r2SCAN predicts that a (101)-oriented α-niobium dioxide surface [I41/a] (remark: perhaps lowered by a distortion) has a surface energy σ of 1.29 J/m².
r2SCAN gives a (20-1)-oriented Hf2Ti3Si4 surface [P21/c] a surface energy σ of 2.31 J/m².
r2SCAN gives a (012)-oriented Ca5Rh14B10 surface [Fmmm] a surface energy σ of 1.88 J/m².
r2SCAN predicts that the (110) surface of Sc8Te [I4/mmm] has a surface energy σ of 0.88 J/m².
r2SCAN+rVV10 predicts that a (105)-oriented La3Ga4Ge4 surface [Immm] has a surface energy σ of 0.73 J/m².
r2SCAN gives the (-111) face of Sr8Cr7O28(SO4) [P1] (without spin polarization) a surface energy σ of 0.37 J/m².
r2SCAN predicts that a (11-20)-oriented Hf2ZnAl3 surface [R-3m] has a surface energy σ of 1.94 J/m².
r2SCAN gives a (01-1)-oriented Cu33Ag7 surface [P1] a surface energy σ of 1.45 J/m².
r2SCAN gives a (11-21)-oriented Sr3AsP2 surface [P-62m] (remark: may be polar) a surface energy σ of 0.83 J/m².
r2SCAN predicts that a (121)-oriented La4Ga6O15 surface [Ima2] has a surface energy σ of 1.20 J/m².
r2SCAN predicts that the (01-15) surface of CuPt-ordered GaAlAs2 [R3m] (remark: may be polar) has a surface energy σ of 1.05 J/m².
r2SCAN predicts that a (211)-oriented AcAl12 surface [I4/mmm] has a surface energy σ of 0.95 J/m².